Calculated properties

* amorphous InGaZnO4 (cooled at 270 K/ps), O atom (bonded to 1 In and 2 Zn; to 1 In, 1 Ga and 2 Zn without the defect; 3.06 Å from the defect) at an O vacancy (charge +2; the missing O was bonded to 1 In, 1 Ga and 1 Zn; nearest metals In at 2.6 Å, Zn at 2.7 Å, Zn at 2.8 Å, Ga at 2.9 Å and In at 3.1 Å): DFT-r2SCAN (remark: not checked against measurements; a learned potential made the glass; includes a lasting rearrangement of the glass; without the cell's charged background, about 0.2 eV higher per unit of positive charge; with the core hole its sign may differ) O 1s binding energy shift without final-state effects, relative to the O average in the defect-free film 0.02 eV, ΔE_B(O 1s, initial state) with respect to the same site in the defect-free cell 0.15 eV
* ruthenium (Ru) (P6₃/mmc), in tension along [2-1-10], other stresses relaxed: DFT-r2SCAN length of the most stretched Ru–Ru bond at 0% tensile strain 2.704 Å, length of the most stretched Ru–Ru bond at 1% tensile strain 2.731 Å, length of the most stretched Ru–Ru bond at 2.5% tensile strain 2.772 Å, length of the most stretched Ru–Ru bond at 5% tensile strain 2.839 Å, length of the most stretched Ru–Ru bond at 7.5% tensile strain 2.907 Å, length of the most stretched Ru–Ru bond at 10% tensile strain 2.975 Å
* bare α-quartz SiO2(0001), closed by siloxane bridges, band of the antisymmetric deformation of CH3 bonded to N (mixed with the antisymmetric deformation of CH3 bonded to C; scissor of CH2 bonded to C and N; 8 modes per cell) at the reacting site after the step Hf(NEtMe)4 → Hf(NEtMe)3* + NEtMe*, 1.4 nm² cell: r2SCAN+rVV10 (remark: the product may have lower forms) participation of the named motion in the band 66 %
* anatase-type TiO₂ containing 1 oxygen vacancy and 2 Ti-site La for every 12 formula units, lowest arrangement found, stress-free, space group P1, the ideal anatase cell's axes a ≤ b: PBEsol on r2SCAN+rVV10 geometries (remark: this method missed its lab check; the anatase cell is partly reconstructed) high-frequency dielectric constant along a 5.63, high-frequency dielectric constant along b 5.74, ε_∞ along c 5.40